formula & system & method & remark & core-level Zn 2p3/2 binding energy (from the vacuum level of the adsorbate-free surface, calibrated to one measured line) [eV] \\
\hline
hydroxylated wurtzite ZnO(0001), with 5.6 bridging OH per nm² & surface Zn atom (bonded to 4 O; 1.3 Å below the adsorbate-free surface's top heavy atom) beside the adsorbed product of the step O-H* + Sn(OMe)4 → O-Sn(OMe)3* + MeOH, coverage 0.92 per nm² & r2SCAN ΔSCF on r2SCAN+rVV10 geometries & its lab check passed, but had no case like this; the slab has an unscreened polarization field; the slab's own field lowers the top's lines by roughly 0.2 eV against the substrate's; its calibration, in a metal, may not carry over; the product may have lower forms & 1024.76 \\